Formula & Symmetry & Theory & Result \\
\hline
Ba₂HgWO₆ & C2/m & r²SCAN & enthalpy of formation -2.4 eV atom⁻¹ \\
TaO(PO4) & Cc & r2SCAN + SOC & valence-band spin-splitting energy 1 meV; magnitude of the conduction-band spin splitting 0.00 meV \\
NpO₃F₂ & C2/m & r2SCAN+rVV10 shifted to the HSE06 gap & refractive index in the long-wavelength limit 2.04; high-frequency dielectric constant 4.16; refractive index at 589 nm 2.52; static electronic birefringence 0.851; refractive-index anisotropy at 589 nm 1.753; direct absorption onset at α = 1 μm⁻¹ 2.18 eV \\
Sr₂GeO₄ & I4/mmm & r²SCAN & ab-plane effective electron mass 0.39 m₀; electron mass parallel to the c-axis 0.51 m₀ \\
Ba₄Co₂S₄I₅ & I4/m & r2SCAN+rVV10 & atomic volume 32 Å3/atom \\
Ca₂LaNi₄Ga₂ & C2/m & r²SCAN & per-atom electron population of the occupied Ga(4s) states 1.4; mean energy of the filled gallium 4s states measured from the Fermi level -6.85 eV; per-atom electron population of the occupied Ga(4p) states 2.7; mean energy of the filled gallium 4p states measured from the Fermi level -2.63 eV \\
vlodavetsite (Ca₂Al(SO₄)₂ClF₂·4H₂O) & - & r²SCAN & B/G 1.87; longitudinal sound velocity 5.78 km/s; sound velocity vT (shear mode) 3.23 km/s; Debye sound velocity vD 3.59 km/s; Debye temperature θD 479 K; theoretical minimum κL 1.4 W m⁻¹ K⁻¹ \\
ordered Hf₁.₅Zr₀.₅N & C2/m & HSE06 & computed band gap 0.0 eV \\